First-principles data

Mn5Al (P4/mmm, no. 123) was studied in PET-OMat-S (machine-learned potential), where its elastic constant C44 equals 123.4 GPa, its Poisson's ratio (Hill average) equals 0.227, its longitudinal speed of sound in a polycrystal equals 5.910 km/s, its transverse speed of sound in a polycrystal equals 3.512 km/s and its elastic Debye temperature equals 510.1 K.
Ca3BeN2O (P4/mmm, no. 123) was studied in r²SCAN, where its mean electron effective mass equals 0.38 m_e.
Within PET-OMAD-S (machine-learned potential), TaMoRu3Ir3 (P-6m2, no. 187) is found to have a formation energy of -0.36 eV/atom.
Within GGA-PBEsol, Sc2InAlN4 (P3m1) is found to have a formation energy of -1.21 eV/atom.